Calculations on intermetallic Ni₅Zn (#65) with DFT-r2SCAN yield an electrons per atom (filled shells, Ni 3d) of 8.9, a band centre from the Fermi level (filled shells, Ni 3d) of -2.07 eV, an electrons per atom (filled shells, Zn 3d) of 10 and a band centre from the Fermi level (filled shells, Zn 3d) of -7.35 eV.
Calculations on Zn2InTaN4 (Pmn21) with DFT-r2SCAN yield an electrons per atom (filled shells, Zn 3d) of 10, a band centre from the valence band top (filled shells, Zn 3d) of -5.20 eV, an electrons per atom (filled shells, In 5s) of 0.8, a band centre from the valence band top (filled shells, In 5s) of -6.72 eV, an electrons per atom (filled shells, In 5p) of 1.0 and a band centre from the valence band top (filled shells, In 5p) of -3.27 eV.
With r2SCAN+rVV10, we obtain for Ba₄AsPBr₂ (#10) an electrons per atom (filled shells, P 3p) of 5.0, a band centre from the valence band top (filled shells, P 3p) of -0.39 eV, an electrons per atom (filled shells, Br 4p) of 5.8 and a band centre from the valence band top (filled shells, Br 4p) of -4.19 eV.
With r2SCAN+rVV10, we obtain for SnGeTe2 (Pm) an electrons per atom (filled shells, Sn 5s) of 1.8, a band centre from the valence band top (filled shells, Sn 5s) of -6.58 eV, an electrons per atom (filled shells, Sn 5p) of 2.0, an electrons per atom (filled shells, Ge 4s) of 1.9, a band centre from the valence band top (filled shells, Ge 4s) of -7.85 eV and an electrons per atom (filled shells, Ge 4p) of 2.2.
Calculations on C₉H₁₆O₅ (#4) with r2SCAN+rVV10 yield an electrons per atom (filled shells, C 2p) of 2.7, a band centre from the valence band top (filled shells, C 2p) of -4.82 eV, an electrons per atom (filled shells, H 1s) of 0.7, a band centre from the valence band top (filled shells, H 1s) of -4.80 eV, an electrons per atom (filled shells, O 2p) of 4.6 and a band centre from the valence band top (filled shells, O 2p) of -3.42 eV.
Calculations on intermetallic Ca₂Ag₃InGa₄ (#115) with DFT-r2SCAN yield an electrons per atom (filled shells, Ag 4d) of 9.7, a band centre from the Fermi level (filled shells, Ag 4d) of -5.35 eV, an electrons per atom (filled shells, In 5s) of 1.0, a band centre from the Fermi level (filled shells, In 5s) of -6.15 eV, an electrons per atom (filled shells, In 5p) of 2.3 and a band centre from the Fermi level (filled shells, In 5p) of -3.52 eV.
With DFT-r2SCAN, we obtain for the lanthanum zinc silicide La₈ZnSi₂ (#12) an electrons per atom (filled shells, Si 3p) of 2.8 and a band centre from the Fermi level (filled shells, Si 3p) of -2.08 eV.
Calculations on Sr3Pd2Au2Ge4 (Immm) with DFT-r2SCAN yield an electrons per atom (filled shells, Pd 4d) of 9.4, a band centre from the Fermi level (filled shells, Pd 4d) of -3.12 eV, an electrons per atom (filled shells, Au 5d) of 9.6, a band centre from the Fermi level (filled shells, Au 5d) of -5.01 eV, an electrons per atom (filled shells, Ge 4s) of 1.6 and a band centre from the Fermi level (filled shells, Ge 4s) of -8.57 eV.
With DFT-r2SCAN, we obtain for LiYbAlCl6 (P-31c) an electrons per atom (filled shells, Cl 3p) of 5.5 and a band centre from the valence band top (filled shells, Cl 3p) of -5.91 eV.
With DFT-r2SCAN, we obtain for intermetallic CuAu₅Zn₈ (#82) an electrons per atom (filled shells, Cu 3d) of 9.8, a band centre from the Fermi level (filled shells, Cu 3d) of -3.42 eV, an electrons per atom (filled shells, Au 5d) of 9.8, a band centre from the Fermi level (filled shells, Au 5d) of -4.99 eV, an electrons per atom (filled shells, Zn 3d) of 10 and a band centre from the Fermi level (filled shells, Zn 3d) of -7.73 eV.
With DFT-r2SCAN, we obtain for intermetallic CaSc₃Cu₈ (#156) an electrons per atom (filled shells, Sc 3d) of 1.9, a band centre from the Fermi level (filled shells, Sc 3d) of -1.93 eV, an electrons per atom (filled shells, Cu 3d) of 9.7 and a band centre from the Fermi level (filled shells, Cu 3d) of -3.22 eV.
Calculations on BiGa₂OF₇ (#44) with DFT-r2SCAN yield an electrons per atom (filled shells, Bi 6s) of 1.8, a band centre from the valence band top (filled shells, Bi 6s) of -6.99 eV, an electrons per atom (filled shells, Bi 6p) of 1.0, a band centre from the valence band top (filled shells, Bi 6p) of -3.72 eV, an electrons per atom (filled shells, Ga 4s) of 0.4 and a band centre from the valence band top (filled shells, Ga 4s) of -6.04 eV.
With DFT-r2SCAN, we obtain for intermetallic VMn₄Co₁₀Ga₅ (#166) an electrons per atom (filled shells, Ga 4s) of 1.2, a band centre from the Fermi level (filled shells, Ga 4s) of -7.62 eV, an electrons per atom (filled shells, Ga 4p) of 2.8 and a band centre from the Fermi level (filled shells, Ga 4p) of -3.77 eV.
With DFT-r2SCAN, we obtain for Sc(SeO₃)Br (#62) an electrons per atom (filled shells, O 2p) of 4.9 and a band centre from the valence band top (filled shells, O 2p) of -3.11 eV.
With DFT-r2SCAN, we obtain for the iron rhodium germanide Fe₃Rh₄Ge (#123) an electrons per atom (filled shells, Ge 4p) of 2.9 and a band centre from the Fermi level (filled shells, Ge 4p) of -4.90 eV.
With DFT-r2SCAN, we obtain for the lithium neodymium titanium oxide LiNdTi₂O₆ (#26) an electrons per atom (filled shells, Nd 5d) of 1.2, a band centre from the valence band top (filled shells, Nd 5d) of -2.49 eV, an electrons per atom (filled shells, Ti 3d) of 2.0, a band centre from the valence band top (filled shells, Ti 3d) of -2.82 eV, an electrons per atom (filled shells, O 2p) of 4.9 and a band centre from the valence band top (filled shells, O 2p) of -1.91 eV.
With r2SCAN+rVV10, we obtain for Sr2GeSbTe5 (Cmc21) an electrons per atom (filled shells, Te 5s) of 1.8, a band centre from the Fermi level (filled shells, Te 5s) of -11.48 eV, an electrons per atom (filled shells, Te 5p) of 4.7 and a band centre from the Fermi level (filled shells, Te 5p) of -2.92 eV.
Calculations on the strontium hafnium fluoride SrHfF₆ (#67) with DFT-r2SCAN yield an electrons per atom (filled shells, Hf 5d) of 1.4, a band centre from the valence band top (filled shells, Hf 5d) of -2.77 eV, an electrons per atom (filled shells, F 2p) of 5.6 and a band centre from the valence band top (filled shells, F 2p) of -1.54 eV.
With DFT-r2SCAN, we obtain for the barium zirconium ruthenium oxide Ba₃ZrRu₂O₉ (#194) an electrons per atom (filled shells, Ba 5p) of 5.9, a band centre from the Fermi level (filled shells, Ba 5p) of -12.34 eV, an electrons per atom (filled shells, Zr 4d) of 1.9, a band centre from the Fermi level (filled shells, Zr 4d) of -4.58 eV, an electrons per atom (filled shells, Ru 4d) of 5.9 and a band centre from the Fermi level (filled shells, Ru 4d) of -3.91 eV.
With r2SCAN+rVV10, we obtain for C₁₀H₈F₅O₄Re (#2) an electrons per atom (filled shells, Re 5d) of 4.0, a band centre from the valence band top (filled shells, Re 5d) of -5.26 eV, an electrons per atom (filled shells, H 1s) of 0.7, a band centre from the valence band top (filled shells, H 1s) of -4.66 eV, an electrons per atom (filled shells, C 2p) of 2.6 and a band centre from the valence band top (filled shells, C 2p) of -4.88 eV.
Calculations on the calcium actinium aluminum oxide CaAcAl₃O₇ (#4) with DFT-r2SCAN yield an electrons per atom (filled shells, Al 3p) of 0.7, a band centre from the valence band top (filled shells, Al 3p) of -2.92 eV, an electrons per atom (filled shells, Ac 6d) of 1.1, a band centre from the valence band top (filled shells, Ac 6d) of -2.24 eV, an electrons per atom (filled shells, Ac 5f) of 0.4 and a band centre from the valence band top (filled shells, Ac 5f) of -1.84 eV.
With DFT-r2SCAN, we obtain for the scandium silver telluride Sc₇Ag₂Te₂ (#44) an electrons per atom (filled shells, Te 5p) of 4.6 and a band centre from the Fermi level (filled shells, Te 5p) of -4.46 eV.
Calculations on RbSn₂(PO₄)₃ (#148) with DFT-r2SCAN yield an electrons per atom (filled shells, Rb 4p) of 6.0, a band centre from the valence band top (filled shells, Rb 4p) of -7.62 eV, an electrons per atom (filled shells, Sn 5s) of 0.6, a band centre from the valence band top (filled shells, Sn 5s) of -8.06 eV, an electrons per atom (filled shells, Sn 5p) of 0.9 and a band centre from the valence band top (filled shells, Sn 5p) of -5.49 eV.
With DFT-r2SCAN, we obtain for the thallium bismuth indium oxide TlBi₂InO₆ (#146) an electrons per atom (filled shells, O 2p) of 4.9 and a band centre from the valence band top (filled shells, O 2p) of -2.27 eV.